SnBi2Te4, sheet, on the lattice of GeBi2Te4; HSE06@PBE; calculated E_g: 1.01 eV